[r²SCAN0] triclinic AgCuIn2SeSTe2 (P1): mixing enthalpy with respect to C2 AgCuIn2Se2Te2 and C2 AgCuIn2S2Te2 = -0.832 meV/atom